Measurements on Nb2S3 (phase not stated) find a density of 6 g/cm³ (x-ray). At the DFT (PBEsol) level, monoclinic Nb2S3 in No. 12 shows a ρ of 5.447 g/cm³, a mean distance to the closest neighbouring atom of 2.458 Å, an a-axis lattice constant of 13.30 Å, a unit-cell edge length b of 3.270 Å, a lattice parameter c of 9.605 Å and a conventional-cell β of 124.6 deg.
At the PET-OMat-S (machine-learned potential) level, Mo3MnAl2C2 in Cm shows an atomic volume of 12.8 A^3/atom.